BaEuFe2O5 in P4/mmm, tetragonal / DFT-HSE06 (remark: not the ground state) / maximum atom-resolved spin moment: 6.043 Bohr magnetons
PdCoNiRhO6 in R3 / DFT-r2SCAN / maximum atom-resolved spin moment: 1.570 Bohr magnetons / formation energy referenced to the R3 phases of PdCo2RhO6 and PdNi2RhO6: -20.52 meV per atom
Au2FeCoF12 in P-1, triclinic / rev-vdW-DF2 / maximum atom-resolved spin moment: 3.759 Bohr magnetons / formation energy referenced to the P-1 phases of AuCoF6 and AuFeF6: 2.533 meV per atom
BaVSnF6 in P1, triclinic / DFT-PBEsol / maximum atom-resolved spin moment: 2.225 Bohr magnetons
VPtSe4 in C2/m, monoclinic, nanosheet, 1L / HSE06+D3(BJ) / maximum atom-resolved spin moment: 1.302 Bohr magnetons
AgCoF4(010) slab in Cmmm, orthorhombic, 14.5 Å thick film / vdW-DF2 (remark: not the ground state) / maximum atom-resolved spin moment: 2.697 Bohr magnetons
VGaO3 in Cmcm, (010) surface, 6.0 Å film / DFT-HSE06 (remark: not the ground state) / maximum atom-resolved spin moment: 1.626 Bohr magnetons
CsNiI3 in P63/mmc, (10-10) surface, 20.5 Å film / HSEsol (remark: not the ground state) / maximum atom-resolved spin moment: 1.545 Bohr magnetons